Computed values

Crystal	Case	Method	Remark	Bond strength (BDE, 0 K) [eV]
gas-phase GeCl3I fragmenting into GeCl3 and atomic iodine	-	B2GP-PLYP-D3(BJ)//ωB97X-D3(BJ)	not checked against measurements	2.57
gas-phase Ge(OAc)2 fragmentation yielding Ge(OAc) and OAc	-	PBE0-D3(BJ)//ωB97X-D3(BJ)	not checked against measurements	3.96
the gas-phase dissociation W(CO)4(CNMe) → W(CO)3(CNMe) + CO	CNMe: methyl isocyanide	ωB97M-V//ωB97X-D3(BJ)	not checked against measurements	1.83
the gas-phase dissociation La(SiH3)3 → La(SiH3)2 + SiH3	-	ωB97M-V//ωB97X-D3(BJ)	not checked against measurements	2.34
gas-phase SiBr2I fragmenting into SiBr2 and atomic iodine	-	ωB97M-V//ωB97X-D3(BJ)	not checked against measurements	1.24
the gas-phase dissociation RuO(OH) → RuO + OH	-	CCSD(T)//ωB97X-D3(BJ)	not checked against measurements; some of this molecule's thresholds have a large triples correction; a ground state's spin is unsure	3.96
gas-phase SiH(SH) fragmenting into Si(SH) and atomic hydrogen	-	r2SCAN-D4//ωB97X-D3(BJ)	not checked against measurements	3.05
the gas-phase dissociation GeH2(NH2) → GeH(NH2) + H	-	r2SCAN-D4//ωB97X-D3(BJ)	not checked against measurements	1.83
gas-phase Co(CO)3(NO) fragmentation yielding Co(CO)3 and NO	-	r2SCAN-D4//ωB97X-D3(BJ)	not checked against measurements	2.62
the gas-phase dissociation CoCl3 → CoCl2 + Cl	-	PBE0-D3(BJ)//ωB97X-D3(BJ)	not checked against measurements	1.94
the gas-phase dissociation MoO2Cl(NMe2) → MoOCl(NMe2) + O	-	B2GP-PLYP-D3(BJ)//ωB97X-D3(BJ)	not checked against measurements; a ground state's spin is unsure	6.89
gas-phase dissociation iPrCpH → C5H5 (SMILES [C]1=CC=CC1) + iPr	parent molecule: 1-isopropylcyclopentadiene	B2GP-PLYP-D3(BJ)//ωB97X-D3(BJ)	not checked against measurements	4.45
gas-phase dissociation HfBr(NMe2)3 → HfBr(NMe2)2 + NMe2	-	B2GP-PLYP-D3(BJ)//ωB97X-D3(BJ)	not checked against measurements	4.33
gas-phase TiCl(OH)2 fragmentation yielding TiCl(OH) and OH	-	ωB97M-V//ωB97X-D3(BJ)	not checked against measurements	4.98
gas-phase SnFBr2 fragmenting into SnBr2 and atomic fluorine	-	ωB97M-V//ωB97X-D3(BJ)	not checked against measurements	3.00
gas-phase InF3(CO) fragmentation yielding InF3 and CO	-	CCSD(T)//ωB97X-D3(BJ)	not checked against measurements	0.49
gas-phase dissociation TaCl4(dmp) → TaCl4 + dmp	dmp: 3-dimethylaminopropyl	PBE0-D3(BJ)//ωB97X-D3(BJ)	not checked against measurements	3.12
gas-phase SiFBrI2 fragmenting into SiBrI2 and atomic fluorine	-	CCSD(T)//ωB97X-D3(BJ)	not checked against measurements	6.26
gas-phase dissociation Se(NHMe)2 → Se(NHMe) + NHMe	-	CCSD(T)//ωB97X-D3(BJ)	not checked against measurements	2.17
gas-phase CoClBr fragmenting into CoCl and atomic bromine	-	PBE0-D3(BJ)//ωB97X-D3(BJ)	not checked against measurements	3.70
the gas-phase dissociation AuMe(C2H4) → AuMe + C2H4	-	B2GP-PLYP-D3(BJ)//ωB97X-D3(BJ)	not checked against measurements	1.22
the gas-phase dissociation ZrF(OH) → ZrF + OH	-	PBE0-D3(BJ)//ωB97X-D3(BJ)	not checked against measurements; a ground state's spin is unsure	5.61
the gas-phase dissociation ZnMeCl → ZnCl + CH3	-	B2GP-PLYP-D3(BJ)//ωB97X-D3(BJ)	not checked against measurements	3.12
bond breaking in a free BiH molecule to give neutral Bi and H atoms	-	r2SCAN-D4//ωB97X-D3(BJ)	not checked against measurements	2.22